## magnesium tin telluride (Mg22SnTe24) in P-42m, (110)-oriented surface
r2SCAN+rVV10 results
surface energy: 0.48 J m⁻²

## KCuTeO5 in P2_1/m, (001)-oriented surface
r2SCAN+rVV10 results
surface energy: 0.40 J m⁻²

## BaSi2B2O8 in Pnma, (110) surface
DFT-r2SCAN results
surface energy: 0.84 J m⁻²

## Ge2Si5H2 in Pm, (001)-oriented surface
r2SCAN+D4 results
surface energy: 0.02 J m⁻²

## Fe2PN3 in Cmc2_1, (310)-oriented surface
DFT-r2SCAN results
surface energy: 1.37 J m⁻²

## TiRu3Ga3 intermetallic in Cmcm, (010)-oriented surface
DFT-r2SCAN results
surface energy: 0.97 J m⁻²

## magnesium niobium oxide (Mg2Nb2O7) in C2/m, (110)-oriented surface
DFT-r2SCAN results
surface energy: 0.96 J m⁻²

## K2TiO3 in Cc, (110) surface
DFT-r2SCAN results
remark: may be polar
surface energy: 0.52 J m⁻²

## Na3LiMo6Se8 in R-3, (02-21) surface
DFT-r2SCAN results
remark: perhaps lowered by a distortion
surface energy: 0.54 J m⁻²

## La4Cu2Te3 in Cmc21, (001) surface
DFT-r2SCAN results
surface energy: 0.84 J m⁻²

## nickel zirconium silicide (Ni2ZrSi) in P6_3/mmc, (10-13)-oriented surface
DFT-r2SCAN results
surface energy: 2.22 J m⁻²

## NiPtCuIn in Pmmm, (111) surface, no spin
DFT-r2SCAN results
surface energy: 1.35 J m⁻²

## HfGe11S24 in P2, (001) surface
r2SCAN+rVV10 results
surface energy: 0.69 J m⁻²

## Li4Sc3Zr7Ir8Cu3Sn6Sb4 in P2, (10-2) surface
DFT-r2SCAN results
remark: may be polar
surface energy: 1.57 J m⁻²

## HfZr3Fe4Ge2Si2 in Pmm2, (010)-oriented surface
DFT-r2SCAN results
surface energy: 1.91 J m⁻²

## LaYI2Cl4 in R32, (01-15)-oriented surface
DFT-r2SCAN results
surface energy: 0.09 J m⁻²

## BaLuYSn2Se in Pmmn, (001)-oriented surface
r2SCAN+rVV10 results
surface energy: 0.44 J m⁻²

## Bi2CdZnO4BrCl in Pm, (110)-oriented surface
r2SCAN+rVV10 results
surface energy: 0.59 J m⁻²

## chalcopyrite LiInTe2, (110)-oriented surface
DFT-r2SCAN results
surface energy: 0.34 J m⁻²

## Mn4Al5Bi intermetallic in P4/nmm, (001)-oriented surface
DFT-r2SCAN results
surface energy: 0.12 J m⁻²

## iron nitride (FeN) in F-43m, (110)-oriented surface
DFT-r2SCAN results
surface energy: 1.71 J m⁻²

## Al2S3 in I41/amd, (001) surface
r2SCAN+rVV10 results
surface energy: 0.43 J m⁻²

## tetragonal Zn3P2, (101)-oriented surface
DFT-r2SCAN results
surface energy: 0.43 J m⁻²

## Hf2Zr3TaC3N3 in P2/m, (31-1)-oriented surface
DFT-r2SCAN results
surface energy: 1.72 J m⁻²